interstitial H in amorphous In-Ga-O with an In/Ga atomic ratio of 1/2 (180-atom sample no. 5) was studied in r2SCAN + transition-state theory (remark: a learned potential made the glass; the activation energy is too high, to judge by measurements), where its Arrhenius pre-exponential of the diffusivity as log10(D_0 in cm²/s), q = +1, T = 100–400 °C equals -0.7. Within r2SCAN + transition-state theory, interstitial H in amorphous In-Zn-O with an In/Zn atomic ratio of 1/3 (153-atom sample no. 7) (remark: a learned potential made the glass; the activation energy is too high, to judge by measurements) is found to have an Arrhenius pre-exponential of the diffusivity as log10(D_0 in cm²/s), q = +1, T = 100–400 °C of -0.7. Within r2SCAN + transition-state theory, interstitial H in amorphous In-Zn oxide (In:Zn = 2:1) (168-atom sample no. 2) (remark: a learned potential made the glass; the activation energy is too high, to judge by measurements) is found to have an Arrhenius pre-exponential of the diffusivity as log10(D_0 in cm²/s), q = +1, T = 100–400 °C of -0.9. Within HSE06 + transition-state theory with r2SCAN prefactors, interstitial H in amorphous In-Ga-O with an In/Ga atomic ratio of 1/1 (180-atom sample no. 6) (remark: a learned potential made the glass; the activation energy is too high, to judge by measurements) is found to have an Arrhenius pre-exponential of the diffusivity as log10(D_0 in cm²/s), q = +1, T = 100–400 °C of -1.4. interstitial H in amorphous Ga-Zn-O with an Ga/Zn atomic ratio of 5/1 (174-atom sample no. 4) was studied in HSE06 (relaxed in HSE06) + transition-state theory with r2SCAN prefactors (remark: a learned potential made the glass; the activation energy is too high, to judge by measurements), where its Arrhenius pre-exponential of the diffusivity as log10(D_0 in cm²/s), q = +1, T = 100–400 °C equals -1.0. H_i in amorphous In2O3 (180-atom sample no. 3) was studied in HSE06 + transition-state theory with r2SCAN prefactors (remark: a learned potential made the glass; the activation energy is too high, to judge by measurements), where its Arrhenius pre-exponential of the diffusivity as log10(D_0 in cm²/s), q = +1, T = 100–400 °C equals -1.8.